Simulation summary

| Compound | Space group | Functional | K$_{0}$ [GPa] |
|---|---|---|---|
| Ni$_{6}$Ca$_{2}$GeC | R$\bar{3}$m, rhombohedral | r²SCAN | 132 |